Formula  Case  Theory  Remark  Result
H interstitial near the HfO2–Si(001) interface  0.1 Å into the amorphous HfO2 from interface 2, the lower (001) face of Si against HfO2, bonded to 1 O at charge +1, bonded to 1 H at charge -1  HSE06  one site in one model; one charge is only metastable; its rebonding leaves an atom further out short of a bond; its depth differs with its charge; this method missed its lab check  thermodynamic charge-state transition energy (+1/0) from the top of the silicon valence band 1.52 eV; E_c − E(+1/0), Si -0.39 eV; thermodynamic charge-state transition energy (+1/0) measured from the valence band top of amorphous HfO2 4.39 eV; energy from the +1/0 transition level up to the amorphous HfO2 CBM 1.17 eV
an O vacancy near the interface of SiO2 on Si(110)  2.6 Å into the amorphous SiO2 from interface 2, at a site bonded to 2 Si  TASK  one site in one model; one charge is only metastable; its rebonding leaves an atom further out short of a bond; the same calculation in HSE06 missed its lab check  thermodynamic charge-state transition energy (+2/0) from the top of the silicon valence band -0.74 eV